Simulation summary

Formula  System  Functional  Remark  (+3/+2) charge-transition level measured from the valence-band top of bixbyite In2O3 [eV]
C on O's site with added H near the interface of amorphous Al2O3 on bixbyite In2O3(001)  2.5 Å into the bixbyite In2O3 from interface 1  TASK  one site in one model; one charge is only metastable; the passivant doesn't stay bonded at the defect; includes a wider rearrangement of the stack; its depth differs with its charge; the same calculation in HSE06 missed its lab check  2.93